Relaxed structures from a DFT study of Hf on Al's site next to interstitial N in AlN (P63mc)

They can include metastable forms, forms that only their symmetry keeps from distorting, and reference structures, such as a clean host or a free molecule. Many lattices were held, and may come from another functional. Learned potentials proposed many of the starting structures, and made any amorphous part.

A supercell with the defect (35 Al, 1 Hf and 37 N atoms), relaxed in r2SCAN:
73
Lattice="-7.7678 -2.6908 -4.9789 7.7678 2.6908 -4.9789 4.6607 -8.0725 4.9789" pbc="T T T"
N 1.553 -0.895 -8.084
N -1.562 -0.9 -7.985
Al 0.037 -1.824 -7.532
N -1.541 -4.456 -5.558
N 1.578 -4.512 -5.579
N 4.677 -4.461 -5.561
N -3.285 -1.886 -5.648
N 0.161 -1.882 -5.644
N 3.129 -1.812 -5.569
N 4.623 0.889 -5.518
Hf -1.533 -0.911 -5.09
Al 1.533 -6.28 -4.966
Al 4.662 -6.255 -4.976
Al -3.146 -3.629 -4.954
Al 0.047 -3.633 -4.95
Al 3.117 -3.598 -4.969
Al 4.675 -0.928 -4.972
Al 6.201 1.798 -4.981
Al 1.619 -0.902 -4.944
N -1.726 -1.649 -3.173
N -0.967 -0.366 -3.181
N -4.68 -6.31 -3.076
N 1.542 -6.288 -3.089
N 4.669 -6.262 -3.093
N 7.724 -6.295 -3.074
N -1.518 -6.227 -3.078
N -3.189 -3.713 -3.069
N 0.094 -3.636 -3.075
N 3.14 -3.613 -3.078
N 6.238 -3.583 -3.078
N 1.667 -0.92 -3.066
N 4.694 -0.929 -3.092
N 7.771 -0.909 -3.107
Al -0.005 -7.17 -2.484
Al 6.173 -7.188 -2.484
Al -3.065 -7.08 -2.476
Al 3.104 -7.121 -2.54
Al -4.712 -4.546 -2.48
Al 1.596 -4.509 -2.476
Al 4.69 -4.477 -2.485
Al 7.774 -4.498 -2.487
Al -1.527 -4.434 -2.505
Al 0.057 -1.811 -2.503
Al 3.157 -1.828 -2.477
Al 6.235 -1.795 -2.482
Al 9.304 -1.792 -2.49
Al 4.594 0.859 -2.544
Al -3.302 -1.961 -2.413
N 3.102 -6.981 -0.668
N -1.604 -9.871 -0.604
N 0.005 -7.182 -0.577
N 6.189 -7.184 -0.581
N -1.54 -4.475 -0.604
N 1.549 -4.463 -0.586
N 7.761 -4.484 -0.593
N 4.687 -4.441 -0.594
N -0.019 -1.782 -0.587
N 3.093 -1.83 -0.59
N 10.861 -4.463 -0.548
Al -0.07 -8.987 -0.005
Al -1.541 -6.261 0.004
Al 7.733 -6.265 0.015
Al 1.533 -6.23 0.003
Al 4.672 -6.213 0.026
Al -0.001 -3.577 -0.023
Al 3.108 -3.599 0.006
Al 6.227 -3.561 0.01
Al 1.552 -0.899 -0.028
N 1.543 -6.269 1.902
N 7.741 -6.264 1.891
N 4.726 -6.126 1.909
Al 6.188 -7.186 2.477
Al 3.163 -6.924 2.562

A supercell with the defect (35 Al, 1 Hf and 37 N atoms), relaxed in HSE06:
73
Lattice="-7.7678 -2.6908 -4.9789 7.7678 2.6908 -4.9789 4.6607 -8.0725 4.9789" pbc="T T T"
N 1.553 -0.895 -8.084
N -1.562 -0.9 -7.986
Al 0.037 -1.824 -7.534
N -1.541 -4.456 -5.557
N 1.578 -4.512 -5.579
N 4.677 -4.462 -5.561
N -3.281 -1.883 -5.647
N 0.157 -1.88 -5.643
N 3.129 -1.812 -5.569
N 4.623 0.889 -5.518
Hf -1.532 -0.911 -5.088
Al 1.532 -6.28 -4.966
Al 4.662 -6.255 -4.976
Al -3.145 -3.627 -4.954
Al 0.047 -3.632 -4.95
Al 3.117 -3.598 -4.969
Al 4.675 -0.928 -4.973
Al 6.201 1.798 -4.981
Al 1.619 -0.902 -4.944
N -1.724 -1.64 -3.174
N -0.974 -0.373 -3.181
N -4.68 -6.31 -3.076
N 1.542 -6.288 -3.089
N 4.669 -6.262 -3.093
N 7.725 -6.295 -3.074
N -1.518 -6.227 -3.077
N -3.189 -3.713 -3.069
N 0.095 -3.636 -3.075
N 3.14 -3.614 -3.077
N 6.238 -3.583 -3.078
N 1.667 -0.921 -3.066
N 4.694 -0.929 -3.091
N 7.771 -0.909 -3.107
Al -0.005 -7.17 -2.484
Al 6.173 -7.188 -2.484
Al -3.065 -7.081 -2.477
Al 3.104 -7.121 -2.54
Al -4.711 -4.546 -2.481
Al 1.597 -4.509 -2.477
Al 4.69 -4.478 -2.485
Al 7.773 -4.498 -2.487
Al -1.527 -4.432 -2.506
Al 0.06 -1.812 -2.502
Al 3.157 -1.828 -2.477
Al 6.235 -1.794 -2.482
Al 9.304 -1.792 -2.49
Al 4.594 0.859 -2.545
Al -3.3 -1.961 -2.415
N 3.101 -6.985 -0.667
N -1.604 -9.871 -0.604
N 0.005 -7.182 -0.576
N 6.189 -7.184 -0.581
N -1.54 -4.474 -0.604
N 1.549 -4.463 -0.586
N 7.76 -4.484 -0.593
N 4.687 -4.442 -0.593
N -0.019 -1.782 -0.586
N 3.094 -1.829 -0.59
N 10.861 -4.463 -0.547
Al -0.07 -8.987 -0.006
Al -1.541 -6.261 0.004
Al 7.733 -6.266 0.015
Al 1.533 -6.229 0.003
Al 4.671 -6.215 0.026
Al -0.001 -3.577 -0.023
Al 3.108 -3.599 0.006
Al 6.227 -3.561 0.01
Al 1.553 -0.899 -0.028
N 1.543 -6.269 1.903
N 7.74 -6.264 1.891
N 4.726 -6.128 1.909
Al 6.187 -7.187 2.476
Al 3.164 -6.926 2.561

A supercell with the defect (35 Al, 1 Hf and 37 N atoms), relaxed in PBEsol:
73
Lattice="-7.7678 -2.6908 -4.9789 7.7678 2.6908 -4.9789 4.6607 -8.0725 4.9789" pbc="T T T"
N 1.554 -0.893 -8.086
N -1.563 -0.901 -7.982
Al 0.037 -1.824 -7.537
N -3.285 -1.885 -5.65
N -1.541 -4.454 -5.556
N 1.577 -4.512 -5.578
N 4.676 -4.46 -5.56
N 0.16 -1.882 -5.647
N 3.127 -1.811 -5.567
N 4.624 0.891 -5.515
Hf -1.534 -0.911 -5.105
Al 1.53 -6.281 -4.966
Al 4.661 -6.254 -4.977
Al -3.142 -3.624 -4.951
Al 3.115 -3.597 -4.968
Al 4.675 -0.928 -4.974
Al 6.201 1.797 -4.977
Al 0.045 -3.63 -4.947
Al 1.615 -0.9 -4.941
N -1.722 -1.647 -3.185
N -0.966 -0.37 -3.195
N -4.681 -6.312 -3.075
N 1.539 -6.29 -3.088
N 4.669 -6.262 -3.094
N 7.722 -6.294 -3.074
N -1.517 -6.223 -3.076
N -3.188 -3.712 -3.066
N 0.099 -3.635 -3.071
N 3.142 -3.615 -3.076
N 6.238 -3.582 -3.077
N 1.671 -0.922 -3.061
N 4.696 -0.93 -3.092
N 7.771 -0.91 -3.109
Al -0.007 -7.17 -2.482
Al 6.172 -7.189 -2.484
Al -3.065 -7.077 -2.475
Al 3.104 -7.122 -2.544
Al -4.715 -4.546 -2.479
Al 1.601 -4.513 -2.474
Al 4.691 -4.479 -2.484
Al 7.771 -4.499 -2.487
Al -1.525 -4.426 -2.506
Al 0.066 -1.814 -2.502
Al 3.163 -1.83 -2.475
Al 6.236 -1.794 -2.48
Al 9.303 -1.793 -2.49
Al 4.591 0.858 -2.548
Al -3.303 -1.958 -2.413
N 3.101 -6.982 -0.67
N -1.605 -9.871 -0.604
N 0.004 -7.183 -0.575
N 6.188 -7.185 -0.58
N -1.54 -4.474 -0.605
N 1.55 -4.464 -0.584
N 7.758 -4.484 -0.593
N 4.688 -4.443 -0.592
N -0.02 -1.78 -0.587
N 3.096 -1.83 -0.587
N 10.86 -4.466 -0.545
Al -0.07 -8.986 -0.004
Al -1.542 -6.259 0.004
Al 7.73 -6.264 0.015
Al 1.532 -6.232 0.005
Al 4.67 -6.218 0.028
Al -0.001 -3.577 -0.025
Al 3.11 -3.601 0.007
Al 6.226 -3.56 0.011
Al 1.555 -0.898 -0.03
N 1.54 -6.272 1.904
N 7.736 -6.263 1.892
N 4.726 -6.127 1.911
Al 6.185 -7.189 2.477
Al 3.161 -6.926 2.563

A supercell with the defect (35 Al, 1 Hf and 37 N atoms), relaxed in RPBE:
73
Lattice="-7.7678 -2.6908 -4.9789 7.7678 2.6908 -4.9789 4.6607 -8.0725 4.9789" pbc="T T T"
N 1.554 -0.892 -8.087
N -1.564 -0.902 -7.983
Al 0.038 -1.825 -7.539
N -3.292 -1.888 -5.652
N -1.54 -4.452 -5.555
N 1.579 -4.514 -5.579
N 4.677 -4.46 -5.559
N 0.167 -1.885 -5.65
N 3.129 -1.811 -5.567
N 4.623 0.892 -5.513
Hf -1.535 -0.911 -5.103
Al 1.529 -6.282 -4.966
Al 4.66 -6.253 -4.978
Al -3.144 -3.626 -4.951
Al 3.115 -3.598 -4.968
Al 4.676 -0.928 -4.974
Al 6.201 1.797 -4.978
Al 0.048 -3.631 -4.948
Al 1.617 -0.901 -4.941
N -1.724 -1.654 -3.177
N -0.959 -0.365 -3.188
N -4.682 -6.312 -3.075
N 1.539 -6.291 -3.089
N 4.67 -6.262 -3.094
N 7.723 -6.293 -3.074
N -1.516 -6.221 -3.076
N -3.191 -3.715 -3.066
N 0.102 -3.636 -3.072
N 3.142 -3.616 -3.077
N 6.238 -3.581 -3.077
N 1.674 -0.922 -3.061
N 4.697 -0.931 -3.093
N 7.771 -0.911 -3.109
Al 4.589 0.858 -2.55
Al -0.007 -7.17 -2.482
Al 6.171 -7.189 -2.484
Al -3.064 -7.074 -2.475
Al 3.104 -7.121 -2.546
Al -4.717 -4.547 -2.479
Al 1.603 -4.514 -2.474
Al 4.692 -4.479 -2.484
Al 7.771 -4.499 -2.487
Al -1.524 -4.425 -2.507
Al 0.068 -1.815 -2.501
Al 3.164 -1.831 -2.475
Al 6.237 -1.794 -2.48
Al 9.302 -1.794 -2.49
Al -3.307 -1.96 -2.41
N 3.101 -6.975 -0.673
N -1.607 -9.871 -0.605
N 0.004 -7.183 -0.575
N 6.187 -7.185 -0.58
N -1.539 -4.473 -0.606
N 1.549 -4.463 -0.584
N 7.758 -4.484 -0.594
N 4.689 -4.441 -0.593
N -0.019 -1.781 -0.585
N 3.095 -1.832 -0.588
N 10.859 -4.467 -0.544
Al -0.074 -8.986 -0.005
Al -1.541 -6.258 0.004
Al 7.729 -6.264 0.015
Al 1.531 -6.231 0.004
Al 4.67 -6.215 0.028
Al -0.001 -3.577 -0.025
Al 3.11 -3.601 0.007
Al 6.227 -3.558 0.011
Al 1.555 -0.898 -0.031
N 1.54 -6.273 1.903
N 7.735 -6.263 1.892
N 4.727 -6.122 1.911
Al 6.184 -7.189 2.476
Al 3.16 -6.921 2.565
